orthorhombic HfO2 (space group Pca2_1), C_O defect, O site surrounded by 3 Hf atoms averaging 2.10 Å away, m_tot(q = 0) = 0 μB, m_tot(q = -1) = 1 μB, q = -1 not in its ground-state configuration by HSE (remark: a lower electronic state was found; such values missed their lab check) => relaxation energy (charge 0, from the geometry of charge -1) 1.34 eV
hexagonal BN, N_B defect, spin magnetic moments of 0 and 1 μB in charge states 0 and -1, respectively by DD-r2SCAN (remark: a lower electronic state was found; the same atoms are lower as another defect; from an extrapolated curve; such values missed their lab check) => relaxation energy (charge -1, from the geometry of charge 0) 2.76 eV
4H-SiC, H_i-v_C, C site with quasi-cubic stacking, spin magnetic moments of 1 μB in the +2 charge state and 0 μB in the +1 charge state, with the +2 state in a metastable atomic configuration by HISS (remark: one charge is never the lowest (negative U); such values missed their lab check) => relaxation energy (charge +2, from the geometry of charge +1) 0.99 eV, relaxation energy (charge +1, from the geometry of charge +2) 0.80 eV
cubic Y2O3, Fe_Y defect, 6-coordinate Y site, mean Y–O bond length 2.28 Å, spin-only moments 5 μB (charge 0) and 4 μB (charge -1) by HSE (remark: such values missed their lab check) => relaxation energy (charge 0, from the geometry of charge -1) 1.23 eV, Huang Rhys factor (charge 0, from the geometry of charge -1) 23, effective phonon energy (charge 0, along the 0/-1 configuration coordinate) 51 meV, relaxation energy (charge -1, from the geometry of charge 0) 1.22 eV, Huang Rhys factor (charge -1, from the geometry of charge 0) 24, effective phonon energy (charge -1, along the 0/-1 configuration coordinate) 46 meV
diamond-cubic Ge (space group Fd-3m), N on Ge's site next to interstitial O, net spin 0 μB at charge +1 and 1 μB at charge 0 by HSE (remark: such values missed their lab check) => relaxation energy (charge +1, from the geometry of charge 0) 0.43 eV, Huang Rhys factor (charge +1, from the geometry of charge 0) 21, effective phonon energy (charge +1, along the +1/0 configuration coordinate) 20 meV, relaxation energy (charge 0, from the geometry of charge +1) 0.18 eV, Huang Rhys factor (charge 0, from the geometry of charge +1) 16, effective phonon energy (charge 0, along the +1/0 configuration coordinate) 11 meV
diamond cubic Si (space group Fd-3m), As on Si's site next to As on Si's site, net spin 0 μB at charge +2 and 1 μB at charge +1 by HISS (remark: the pair isn't bound at some charges; such values missed their lab check) => relaxation energy (charge +2, from the geometry of charge +1) 0.30 eV, Huang Rhys factor (charge +2, from the geometry of charge +1) 11, effective phonon energy (charge +2, along the +2/+1 configuration coordinate) 27 meV, relaxation energy (charge +1, from the geometry of charge +2) 0.22 eV, Huang Rhys factor (charge +1, from the geometry of charge +2) 11, effective phonon energy (charge +1, along the +2/+1 configuration coordinate) 21 meV
theta-Al2O3 (space group C2/m), N_O defect, O site surrounded by 3 Al atoms averaging 1.79 Å away, m_tot(q = 0) = 1 μB, m_tot(q = -1) = 0 μB, q = -1 not in its ground-state configuration by DD-r2SCAN (remark: such values missed their lab check) => relaxation energy (charge 0, from the geometry of charge -1) 1.38 eV, Huang Rhys factor (charge 0, from the geometry of charge -1) 19, effective phonon energy (charge 0, along the 0/-1 configuration coordinate) 67 meV, relaxation energy (charge -1, from the geometry of charge 0) 1.40 eV, Huang Rhys factor (charge -1, from the geometry of charge 0) 18, effective phonon energy (charge -1, along the 0/-1 configuration coordinate) 71 meV
AlN, H_i-O_N, total spin moment of 0 μB in the +2 charge state and 1 μB in the +1 charge state, with a metastable structure in the +2 charge state by HSE (remark: one charge is never the lowest (negative U); the pair isn't bound at some charges; from an extrapolated curve; such values missed their lab check) => relaxation energy (charge +1, from the geometry of charge +2) 2.69 eV
ZnO, Ru_Zn defect, total spin moment of 0 μB in the +2 charge state and 1 μB in the +1 charge state, with a metastable structure in the +1 charge state by HSE (remark: a lower electronic state was found; from an extrapolated curve; such values missed their lab check) => relaxation energy (charge +1, from the geometry of charge +2) 1.13 eV, Huang Rhys factor (charge +1, from the geometry of charge +2) 31
GaN, Li_Ga-Al_Ga, spin magnetic moments of 2 and 1 μB in charge states 0 and -1, respectively by HISS (remark: such values missed their lab check) => relaxation energy (charge 0, from the geometry of charge -1) 0.76 eV, Huang Rhys factor (charge 0, from the geometry of charge -1) 18, effective phonon energy (charge 0, along the 0/-1 configuration coordinate) 37 meV, relaxation energy (charge -1, from the geometry of charge 0) 0.88 eV, Huang Rhys factor (charge -1, from the geometry of charge 0) 18, effective phonon energy (charge -1, along the 0/-1 configuration coordinate) 44 meV
tetragonal rutile SnO2, P_O defect, spin magnetic moments of 1 and 0 μB in charge states +4 and +3, respectively by DD-r2SCAN (remark: it has rearranged away from the named sites; one charge is never the lowest (negative U); the same atoms are lower as another defect; an unsure charge correction; such values missed their lab check) => relaxation energy (charge +4, from the geometry of charge +3) 0.73 eV, Huang Rhys factor (charge +4, from the geometry of charge +3) 17, effective phonon energy (charge +4, along the +4/+3 configuration coordinate) 33 meV, effective phonon energy (charge +3, along the +4/+3 configuration coordinate) 29 meV, emission width at 0 K (hole capture at charge +3) 0.46 eV
β-Ga2O3, v_O-S_O, on O bonded to 3 Ga at 1.91 Å on average and O bonded to 3 Ga at 1.91 Å on average, magnetization 0 μB per cell at charge +2 and 1 μB per cell at charge +1, not the lowest-energy form at charge +2 by HISS (remark: one charge is never the lowest (negative U); from an extrapolated curve; such values missed their lab check) => relaxation energy (charge +1, from the geometry of charge +2) 1.74 eV
low quartz (SiO2), v_O-Al_Si, spin magnetic moments of 1 and 0 μB in charge states 0 and -1, respectively by HISS (remark: one charge is never the lowest (negative U); such values missed their lab check) => relaxation energy (charge 0, from the geometry of charge -1) 1.91 eV, Huang Rhys factor (charge 0, from the geometry of charge -1) 47, effective phonon energy (charge 0, along the 0/-1 configuration coordinate) 36 meV, relaxation energy (charge -1, from the geometry of charge 0) 2.29 eV, Huang Rhys factor (charge -1, from the geometry of charge 0) 39, effective phonon energy (charge -1, along the 0/-1 configuration coordinate) 53 meV
beta-Si3N4, Mg_Si-Hf_Si, total spin moment of 1 μB in the +1 charge state and 0 μB in the 0 charge state, with a metastable structure in the 0 charge state by r²SCAN (remark: one charge would lose its carrier to a band; depends on the cell's size; such values missed their lab check) => relaxation energy (charge +1, from the geometry of charge 0) 0.25 eV, Huang Rhys factor (charge +1, from the geometry of charge 0) 2.6, effective phonon energy (charge +1, along the +1/0 configuration coordinate) 46 meV, relaxation energy (charge 0, from the geometry of charge +1) 0.28 eV, Huang Rhys factor (charge 0, from the geometry of charge +1) 2.9, effective phonon energy (charge 0, along the +1/0 configuration coordinate) 61 meV
A-type La2O3, Cr_La defect, spin magnetic moments of 1 and 0 μB in charge states +4 and +3, respectively by r²SCAN (remark: one charge would lose its carrier to a band; from an extrapolated curve; such values missed their lab check) => relaxation energy (charge +4, from the geometry of charge +3) 0.60 eV, Huang Rhys factor (charge +4, from the geometry of charge +3) 24
tetragonal HfSiO4 (space group I4_1/amd), N_O defect, spin magnetic moments of 1 and 0 μB in charge states 0 and -1, respectively by r²SCAN (remark: such values missed their lab check) => relaxation energy (charge 0, from the geometry of charge -1) 1.13 eV, Huang Rhys factor (charge 0, from the geometry of charge -1) 29, effective phonon energy (charge 0, along the 0/-1 configuration coordinate) 33 meV, relaxation energy (charge -1, from the geometry of charge 0) 1.18 eV, Huang Rhys factor (charge -1, from the geometry of charge 0) 28, effective phonon energy (charge -1, along the 0/-1 configuration coordinate) 35 meV
MgO (space group Fm-3m), C on O's site, net spin 0 μB at charge +4 and 1 μB at charge +3 by HSE (remark: it has rearranged away from the named sites; one charge is never the lowest (negative U); an unsure charge correction; such values missed their lab check) => relaxation energy (charge +4, from the geometry of charge +3) 2.24 eV, Huang Rhys factor (charge +4, from the geometry of charge +3) 30, effective phonon energy (charge +4, along the +4/+3 configuration coordinate) 73 meV, relaxation energy (charge +3, from the geometry of charge +4) 2.73 eV, Huang Rhys factor (charge +3, from the geometry of charge +4) 52, effective phonon energy (charge +3, along the +4/+3 configuration coordinate) 49 meV
antiferrodistortive TiSrO3, Ru_Ti defect, spin magnetic moments of 2 and 3 μB in charge states +2 and +1, respectively by HSE (remark: depends on the cell's size; may include a distortion of the host itself; such values missed their lab check) => relaxation energy (charge +2, from the geometry of charge +1) 0.77 eV, Huang Rhys factor (charge +2, from the geometry of charge +1) 15, effective phonon energy (charge +2, along the +2/+1 configuration coordinate) 40 meV, relaxation energy (charge +1, from the geometry of charge +2) 0.84 eV, Huang Rhys factor (charge +1, from the geometry of charge +2) 16, effective phonon energy (charge +1, along the +2/+1 configuration coordinate) 42 meV
diamond (C), O_C defect, spin magnetic moments of 1 and 0 μB in charge states +1 and 0, respectively by HSE (remark: the spin is unsure; may be a broken-symmetry spin state; such values missed their lab check) => relaxation energy (charge +1, from the geometry of charge 0) 0.75 eV, Huang Rhys factor (charge +1, from the geometry of charge 0) 9.2, effective phonon energy (charge +1, along the +1/0 configuration coordinate) 81 meV, relaxation energy (charge 0, from the geometry of charge +1) 0.91 eV, Huang Rhys factor (charge 0, from the geometry of charge +1) 12, effective phonon energy (charge 0, along the +1/0 configuration coordinate) 78 meV
triclinic Ge4Se3S (space group P-1), W_i defect, chemically ordered alloy by DD-RSH-CAM (remark: a lower state may be missing; a charge may not be stable; unreliable, as a larger cell changes the relaxation energy greatly; this method missed its lab check on levels) => relaxation energy (electron capture at charge +1) 0.22 eV, mean phonon energy (electron capture at charge +1) 29 meV
ZrHfO4 (space group Pc), Ag_Hf defect, spin magnetic moments of 1 and 0 μB in charge states 0 and -1, respectively by HISS (remark: such values missed their lab check) => relaxation energy (charge 0, from the geometry of charge -1) 1.14 eV, Huang Rhys factor (charge 0, from the geometry of charge -1) 26, effective phonon energy (charge 0, along the 0/-1 configuration coordinate) 37 meV, relaxation energy (charge -1, from the geometry of charge 0) 1.45 eV, Huang Rhys factor (charge -1, from the geometry of charge 0) 32, effective phonon energy (charge -1, along the 0/-1 configuration coordinate) 41 meV
rutile TiO2 (space group P42/mnm), Os on Ti's site, net spin 1 μB at charge +3 and 2 μB at charge +2 by HSE (remark: depends on the cell's size; such values missed their lab check) => relaxation energy (charge +3, from the geometry of charge +2) 0.79 eV, Huang Rhys factor (charge +3, from the geometry of charge +2) 16, effective phonon energy (charge +3, along the +3/+2 configuration coordinate) 41 meV, relaxation energy (charge +2, from the geometry of charge +3) 0.75 eV, Huang Rhys factor (charge +2, from the geometry of charge +3) 15, effective phonon energy (charge +2, along the +3/+2 configuration coordinate) 41 meV
rhombohedral AlLaO3, Ni_Al defect, spin magnetic moments of 0 and 1 μB in charge states +1 and 0, respectively by r²SCAN (remark: such values missed their lab check) => relaxation energy (charge +1, from the geometry of charge 0) 0.93 eV, Huang Rhys factor (charge +1, from the geometry of charge 0) 20, effective phonon energy (charge +1, along the +1/0 configuration coordinate) 38 meV, relaxation energy (charge 0, from the geometry of charge +1) 1.04 eV, Huang Rhys factor (charge 0, from the geometry of charge +1) 22, effective phonon energy (charge 0, along the +1/0 configuration coordinate) 40 meV
GaP, v_P defect, spin magnetic moments of 0 and 1 μB in charge states +3 and +2, respectively by HISS (remark: one charge is never the lowest (negative U); such values missed their lab check) => relaxation energy (charge +3, from the geometry of charge +2) 0.46 eV, Huang Rhys factor (charge +3, from the geometry of charge +2) 29, effective phonon energy (charge +3, along the +3/+2 configuration coordinate) 15 meV, relaxation energy (charge +2, from the geometry of charge +3) 0.35 eV, Huang Rhys factor (charge +2, from the geometry of charge +3) 24, effective phonon energy (charge +2, along the +3/+2 configuration coordinate) 14 meV
InGaZnO4 (space group P2/m), Mg on Zn's site next to a vacancy of Zn, with its cations ordered, net spin 1 μB at charge +1 and 0 μB at charge 0 by HSE (remark: one charge is never the lowest (negative U); such values missed their lab check) => relaxation energy (charge +1, from the geometry of charge 0) 1.29 eV, Huang Rhys factor (charge +1, from the geometry of charge 0) 36, effective phonon energy (charge +1, along the +1/0 configuration coordinate) 32 meV, relaxation energy (charge 0, from the geometry of charge +1) 1.57 eV, Huang Rhys factor (charge 0, from the geometry of charge +1) 42, effective phonon energy (charge 0, along the +1/0 configuration coordinate) 34 meV
monoclinic ZrO2 (space group P2_1/c), Cl_O defect, 3-coordinate O site, mean O–Zr bond length 2.09 Å, spin-only moments 0 μB (charge +1) and 1 μB (charge 0) by HISS (remark: such values missed their lab check) => relaxation energy (charge +1, from the geometry of charge 0) 0.99 eV, Huang Rhys factor (charge +1, from the geometry of charge 0) 19, effective phonon energy (charge +1, along the +1/0 configuration coordinate) 44 meV, effective phonon energy (charge 0, along the +1/0 configuration coordinate) 40 meV
antimonselite (Sb2Se3), P_i defect by r2SCAN+rVV10 with HSE06 band edges (remark: a lower state may be missing; unreliable, as a larger cell changes the relaxation energy greatly) => relaxation energy (hole capture at charge +2) 0.51 eV